Computed values

We ran r2SCAN meta-GGA on trigonal Al<sub>3</sub>Pt<sub>2</sub> (P-3m1) and found that its magnetic moment per atom is 0.0 μ_B/atom. We ran r2SCAN meta-GGA on the (001) surface of tetragonal Ge<sub>2</sub>Li<sub>2</sub>Pr (I4/mmm) and found that its surface energy γ is 1.0 J m-2.